First-principles data

an extra Rh atom in amorphous TeO2, charge 0, mean over cells' lowest sites
functional: r²SCAN
remark: this method missed its lab check; a learned potential made the glass
nearest-neighbor distance of Rh: 2.07 Å